Calculated properties

At the transition-state theory on optB88-vdW//r2SCAN+rVV10 level, the reaction O-[C4H12NSi]* + Ru(EtCp)2 → O-Ru(EtCp)* + [C4H12NSi]EtCp (Ru(EtCp)2 = bis(ethylcyclopentadienyl)ruthenium) at a full inhibitor layer of bis(dimethylamino)dimethylsilane (bound by SiMe2(NMe2)2 + H* → SiC4H12N* + C2H7N; 1.8 per nm²) on amorphous Al2O3 with 7.2 OH per nm² (1.11 nm² cell, gas at 10 Pa) (remark: not checked against measurements; from a constrained structure, not a true saddle; one patch of a glass that a learned potential made; the slab has a lower form; with estimated vibrations) shows a log10 of the rate constant from the adsorbed state in s⁻¹ at 250 °C of -45.2.